Relaxed structures from a DFT study of InAlP2 (P-4m2) with C on 3.12% of the In sites (3.4×10²⁰ cm⁻³); ordered alloy, periodic array of neutral dopants, at the undoped r2SCAN lattice

They can include metastable forms, forms that only their symmetry keeps from distorting, and reference structures, such as a clean host or a free molecule. Many lattices were held, and may come from another functional.

A doped cell (32 Al, 1 C, 31 In and 64 P atoms, net moment 1 μB), relaxed in r2SCAN on the undoped crystal's lattice:
128
Lattice="16.0655 0 0 0 16.0655 0 8.0328 8.0328 11.3876" pbc="T T T"
In 0 8.022 0.002
In 4.001 12.055 0.006
In 8.033 12.055 -0.001
In 12.064 12.055 0.006
In 3.852 16.057 0.032
In 12.213 16.057 0.032
In 16.066 12.117 0.128
P 16.066 1.668 1.081
P 4.031 2.023 1.522
P 8.033 2.018 1.54
P 12.034 2.023 1.522
P 4.014 6.028 1.547
P 8.033 6.034 1.547
P 12.052 6.028 1.547
P 16.066 5.977 1.54
P 16.066 14.201 1.507
P 4.006 10.04 1.558
P 8.033 10.047 1.553
P 12.06 10.04 1.558
P 16.066 10.011 1.578
P 3.97 14.047 1.573
P 12.095 14.047 1.573
P 8.033 14.062 1.554
Al 1.98 17.942 2.691
Al 14.085 17.942 2.691
Al 6.027 2.015 2.84
Al 10.038 2.015 2.84
Al 2.004 5.978 2.843
Al 6.023 6.036 2.84
Al 10.042 6.036 2.84
Al 14.061 5.978 2.843
Al 6.019 10.049 2.842
Al 10.047 10.049 2.842
Al 14.148 13.996 2.836
Al 17.983 13.996 2.836
Al 6.005 14.071 2.831
Al 10.061 14.071 2.831
Al 14.061 10.003 2.874
Al 18.071 10.003 2.874
P 14.09 3.919 4.063
P 18.041 3.919 4.063
P 6.018 4.029 4.136
P 10.048 4.029 4.136
P 6.018 8.042 4.141
P 10.048 8.042 4.141
P 6.011 12.063 4.13
P 10.055 12.063 4.13
P 14.071 16.032 4.109
P 18.06 16.032 4.109
P 6.018 16.079 4.131
P 10.047 16.079 4.131
P 14.05 7.981 4.162
P 18.081 7.981 4.162
P 14.052 12.001 4.177
P 18.079 12.001 4.177
In 8.033 4.03 5.685
In 12.063 4.022 5.686
In 16.066 3.998 5.67
In 20.068 4.022 5.686
In 12.038 8.02 5.719
In 16.066 8.01 5.708
In 20.093 8.02 5.719
In 8.033 8.069 5.678
In 12.038 12.031 5.72
In 16.066 12.011 5.716
In 20.093 12.031 5.72
In 8.033 12.1 5.654
In 3.997 16.087 5.668
In 8.033 16.097 5.676
In 12.068 16.087 5.668
In 16.066 16.067 5.675
P 8.033 6.054 7.225
P 8.033 10.095 7.206
P 8.033 14.092 7.227
P 12.056 14.077 7.227
P 16.066 14.055 7.23
P 20.075 14.077 7.227
P 8.033 18.098 7.24
P 12.049 18.086 7.245
P 16.066 18.068 7.241
P 20.083 18.086 7.245
P 11.978 6.043 7.317
P 16.066 6.001 7.26
P 20.153 6.043 7.317
P 12.009 10.014 7.296
P 16.066 10.004 7.285
P 20.122 10.014 7.296
Al 6.019 14.113 8.514
Al 10.046 14.113 8.514
Al 14.061 14.064 8.528
Al 18.07 14.064 8.528
Al 6.031 18.118 8.546
Al 10.035 18.118 8.546
Al 14.058 18.076 8.54
Al 18.073 18.076 8.54
Al 14.038 10.02 8.563
Al 18.093 10.02 8.563
Al 6.089 10.095 8.569
Al 9.976 10.095 8.569
Al 6.143 22.139 8.645
Al 9.922 22.139 8.645
Al 14.033 22.088 8.555
Al 18.098 22.088 8.555
P 10.045 12.115 9.811
P 14.06 12.053 9.822
P 18.071 12.053 9.822
P 22.086 12.115 9.811
P 10.039 16.1 9.831
P 14.056 16.067 9.833
P 18.076 16.067 9.833
P 22.092 16.1 9.831
P 14.049 20.078 9.844
P 18.082 20.078 9.844
P 13.969 8.02 9.877
P 18.162 8.02 9.877
P 9.999 20.104 9.878
P 22.132 20.104 9.878
P 9.631 8.184 10.052
P 22.5 8.184 10.052
C 8.033 8.542 10.97
In 8.033 12.021 11.342
In 16.066 8.031 11.381
In 12.05 12.07 11.364
In 16.066 12.062 11.378
In 20.081 12.07 11.364
In 12.046 16.075 11.385
In 16.066 16.076 11.382
In 20.085 16.075 11.385

A doped cell (32 Al, 1 C, 31 In and 64 P atoms, net moment 0.2 μB), relaxed in r2SCAN on the undoped crystal's lattice:
128
Lattice="16.0655 0 0 0 16.0655 0 8.0328 8.0328 11.3876" pbc="T T T"
C 0 0 0
In 4.021 4.021 0
In 12.045 4.021 0
In 4.018 8.033 0.001
In 8.033 8.033 0
In 12.048 8.033 0.001
In 16.066 8.033 0.007
In 4.021 12.045 0
In 12.045 12.045 0
In 3.9 16.066 0.003
In 12.165 16.066 0.003
P 16.066 1.631 1.253
P 16.066 14.434 1.253
P 4.018 2.009 1.544
P 12.047 2.009 1.544
P 16.066 5.968 1.532
P 16.066 10.098 1.532
P 4.018 14.057 1.544
P 12.047 14.057 1.544
P 8.033 2.008 1.552
P 4.016 6.025 1.556
P 8.033 6.025 1.553
P 12.049 6.025 1.556
P 4.016 10.04 1.556
P 8.033 10.04 1.553
P 12.049 10.04 1.556
P 8.033 14.057 1.552
Al 1.962 14.138 2.742
Al 14.104 14.138 2.742
Al 1.962 17.993 2.742
Al 14.104 17.993 2.742
Al 6.023 2.009 2.849
Al 10.042 2.009 2.849
Al 14.064 6.009 2.844
Al 18.067 6.009 2.844
Al 14.064 10.056 2.844
Al 18.067 10.056 2.844
Al 6.023 14.056 2.849
Al 10.042 14.056 2.849
Al 6.025 6.026 2.851
Al 10.041 6.026 2.851
Al 6.025 10.04 2.851
Al 10.041 10.04 2.851
P 6.02 4.019 4.148
P 10.045 4.019 4.148
P 14.081 3.964 4.086
P 18.05 3.964 4.086
P 6.02 8.033 4.15
P 10.045 8.033 4.15
P 14.056 8.033 4.141
P 18.075 8.033 4.141
P 6.02 12.046 4.148
P 10.045 12.046 4.148
P 14.081 12.102 4.086
P 18.05 12.102 4.086
P 6.023 16.066 4.142
P 10.043 16.066 4.142
P 14.066 16.066 4.131
P 18.065 16.066 4.131
In 8.033 4.023 5.701
In 12.065 4.032 5.694
In 16.066 4.016 5.674
In 20.066 4.032 5.694
In 8.033 8.033 5.695
In 12.049 8.033 5.714
In 16.066 8.033 5.694
In 20.082 8.033 5.714
In 8.033 12.042 5.701
In 12.065 12.034 5.694
In 16.066 12.049 5.674
In 20.066 12.034 5.694
In 8.033 16.066 5.694
In 12.056 16.066 5.687
In 16.066 16.066 5.693
In 20.075 16.066 5.687
P 16.066 6.024 7.247
P 16.066 10.042 7.247
P 8.033 14.056 7.246
P 12.052 14.053 7.239
P 16.066 14.053 7.238
P 20.079 14.053 7.239
P 8.033 18.075 7.246
P 12.052 18.078 7.239
P 16.066 18.078 7.238
P 20.079 18.078 7.239
P 8.033 6.034 7.257
P 11.997 6.048 7.302
P 20.134 6.048 7.302
P 8.033 10.032 7.257
P 11.997 10.017 7.302
P 20.134 10.017 7.302
Al 14.042 6.032 8.544
Al 18.089 6.032 8.544
Al 14.042 10.034 8.544
Al 18.089 10.034 8.544
Al 6.024 14.056 8.539
Al 10.042 14.056 8.539
Al 14.059 14.058 8.537
Al 18.072 14.058 8.537
Al 6.024 18.075 8.539
Al 10.042 18.075 8.539
Al 14.059 18.073 8.537
Al 18.072 18.073 8.537
Al 6.105 9.994 8.646
Al 9.96 9.994 8.646
Al 6.105 22.137 8.646
Al 9.96 22.137 8.646
P 14.058 12.049 9.832
P 18.073 12.049 9.832
P 10.041 12.051 9.844
P 22.09 12.051 9.844
P 10.041 16.066 9.836
P 14.058 16.066 9.834
P 18.073 16.066 9.834
P 22.09 16.066 9.836
P 10.041 20.08 9.844
P 14.058 20.082 9.832
P 18.073 20.082 9.832
P 22.09 20.08 9.844
P 14.001 8.033 9.855
P 18.131 8.033 9.855
P 9.664 8.033 10.135
P 22.467 8.033 10.135
In 16.066 8.033 11.38
In 8.033 11.933 11.384
In 16.066 12.05 11.386
In 16.066 20.081 11.386
In 8.033 20.198 11.384
